ωB97M-V//r2SCAN+rVV10 run on HCl on alpha-Al2O3(1-102) bearing 4.1 singly coordinated OH and 4.1 bridging OH per nm², coverage 0.82 per nm², reacted: split into Cl (on Al) and H (on O), 1 Cl-H bond opened (remark: not checked against measurements) finished: reactive adsorption energy relative to the gas-phase molecule (negative = exothermic) = -2.06 eV
rev-vdW-DF2 run on adsorbed MoOCl2 on Si-terminated Mo3Si(110) (remark: this method missed its lab check on binding energies; some starts fell apart, so it may be short-lived) finished: G_ads (harmonic), 10 Pa, 200 °C = -2.37 eV, G_ads (harmonic), 10 Pa, 300 °C = -2.06 eV, G_ads (harmonic), 10 Pa, 400 °C = -1.77 eV
r2SCAN+rVV10//rev-vdW-DF2 run on *CH3CH(CH)CH3 → *CH3CH(C)CH3 + *H on the Al/Ni-terminated NiAl(110) facet (remark: not checked against measurements) finished: reaction energy with each species adsorbed separately = -0.41 eV
r2SCAN+rVV10 with HSE06 band edges run on 2H-MoSe2, Ga(Mo) center (remark: a charge may not be stable; this method missed its lab check) finished: triple acceptor level (-2/-3) above Ev = 1.35 eV, triple acceptor level (-2/-3) below Ec = 0.04 eV
rev-vdW-DF2 run on single Sc atom on freestanding 1H-TaS2 monolayer with an S divacancy formed by removing the top and bottom S atoms of one column, at the transition state for passing through finished: distance from the sheet's mid-plane = 1.89 Å, net atomic charge of Sc from Bader analysis = 1.45 e, Hirshfeld atomic spin moment, Sc = 0.00 Bohr magnetons, total magnetization = 0 Bohr magnetons, minimum Sc–S distance = 2.49 Å, minimum Sc–Ta distance = 3.12 Å
ωB97X-D3(BJ) run on reaction RhCl(PF3)2(g) + SiH4(g) → Rh(SiH3)(PF3)2(g) + HCl(g) finished: entropy of reaction at 298 K and 1 bar = 5.8 J/(mol K), zero-point energy correction to the reaction enthalpy = -2.8 kJ mol⁻¹
HSE06 on r2SCAN geometries run on a-InGaZnO4 at a low density of 5.53 g/cm³, Zn atom (bonded to 4 O; 3.82 Å from the defect) at an O vacancy (charge +2; the missing O was bonded to 2 In and 1 Zn; nearest metals Zn at 2.8 Å, In at 2.9 Å, Zn at 3.2 Å, In at 3.3 Å and Ga at 3.6 Å) (remark: such values missed their lab check; a learned potential made the glass) finished: zinc-67 quadrupolar coupling C_Q = 32.5 MHz
harmonic transition-state theory on RPBE//rev-vdW-DF2 run on reaction CuCl* + Zn* → ZnCl* + Cu* on Cu(111) (remark: the saddle is only one stage's, and another may be higher; a lower minimum lies just before the saddle; DFT didn't follow the whole path) finished: log₁₀(k1/s⁻¹), forward step, per site with θ = 1 for each adsorbed reactant, T = 200 °C = 13.0, log₁₀(k1/s⁻¹), forward step, per site with θ = 1 for each adsorbed reactant, T = 300 °C = 13.1, log₁₀(k1/s⁻¹), forward step, per site with θ = 1 for each adsorbed reactant, T = 400 °C = 13.1
rev-vdW-DF2 run on CH3CC adsorbed on Ru(10-15) (remark: this method missed its lab check) finished: formation energy with CH4(g) and H2(g) as reference states = 1.69 eV
PBE0-D3(BJ)/SMD//B3LYP-D4 run on the aqueous cleavage of the Hf-O bond of Hf(OH)3-OTi(OH)3 (a cluster model of doped or mixed HfO2) by HCl, 3 further explicit waters, etchant at 1 mol/L, its parts already together, a path on which the metal first binds the new group (remark: this method missed its lab check; includes the metal's uptake of water; the metal may hold too few waters; forms with a further bridge, which can be much lower, were left out) finished: Gibbs energy change ΔG for forming the prereaction complex from the separated reactants at 25 °C = -75.9 kJ mol⁻¹, first transition-state free energy referenced to the reactants at infinite separation (hafnium–chlorine bond formation, 25 °C) = -41.3 kJ mol⁻¹, free energy of intermediate 1 (bond not yet cleaved, new ligand other than water bound to the metal) at 25 °C with respect to the separated reactants = -75.0 kJ mol⁻¹, Gibbs free energy of the second transition state (H transfer) relative to the separated reactants at 25 °C = -32.6 kJ mol⁻¹, ΔG(IM2) relative to isolated reactants (bond unbroken, new metal-bound group other than H₂O, T = 25 °C) = -46.1 kJ mol⁻¹, G_rel of the 3rd TS (Hf-O bond-breaking step, T = 25 °C, zero at isolated reactants) = -3.3 kJ mol⁻¹
binary-encounter-Bethe (BEB) theory on Hartree-Fock orbitals with an ωB97M-V threshold run on gaseous V(O)Me2, name: dimethyloxovanadium (remark: not checked against measurements; Hartree-Fock's electronic state may differ from DFT's) finished: total electron-impact ionization cross section at 10 eV = 0.137 Å², total electron-impact ionization cross section at 12 eV = 0.439 Å², total electron-impact ionization cross section at 15 eV = 1.28 Å², total electron-impact ionization cross section at 20 eV = 3.72 Å², total electron-impact ionization cross section at 30 eV = 7.08 Å², total electron-impact ionization cross section at 50 eV = 9.95 Å²
r2SCAN+rVV10 run on (Sc_Al, O_N) defect pair at the 180° domain wall parallel to (11-20) in hexagonal wurtzite AlN, the armchair inversion boundary, charge +1, defect at (0.333, 0.667, 0) and (-0.333, 0.333, 0) of the non-polar parent's cell, one defect per 107 Å² of wall, wall moving held flat (remark: not checked against measurements; uncorrected for its images' field, which can attract the wall) finished: overall barrier to wall passage through the defect, lower-barrier direction = 2.203 eV, overall migration barrier of the domain wall past the defect in the harder direction = 2.237 eV
rev-vdW-DF2//r2SCAN+rVV10 run on fluorinated β-Ga2O3(010), with 2.9 terminal F and 8.7 bridging F per nm², etch step HBr(g) → Br (on 1 Ga) + H (on 1 O) (HBr splitting its H-Br bond, starting over Ga and O), 1.37 nm² cell (remark: not checked against measurements; the surface is metastable, as it has a lower form) finished: energy barrier from the adsorbed reactants to the transition state = 0.47 eV, TS energy relative to isolated reactants = -0.18 eV, backward barrier = 0.48 eV
r2SCAN+rVV10 run on W(110) with 0.9 F per nm² on its terrace, etch step *WF4 + *F → WF5(g) (the W is an adatom, and takes F from the terrace), 1.13 nm² cell (remark: not checked against measurements; the open-shell product is less sure) finished: overall reaction energy to the desorbed products = 4.92 eV, ΔE_des of the gaseous product = 4.24 eV, product desorption energy from the most stable adsorption geometry found = 4.32 eV
RPBE//PBE0-D3(BJ) run on gas-phase reaction MoOCl4 → MoCl4 + O (remark: not checked against measurements) finished: reaction enthalpy at 298 K = 494.9 kJ mol⁻¹
optB86b-vdW run on bilayer α-In2Se3 (tetrahedral sides facing each other) sliding from AcBbA BcCaB to AcBbA CaAbC stacking, at -2% biaxial strain, sites lettered from the bottom, anions in capitals (remark: not checked against measurements) finished: 2D elastic stiffness constant C11 of the monolayer = 74.8 N/m, 2D elastic stiffness constant C12 of the monolayer = 33.3 N/m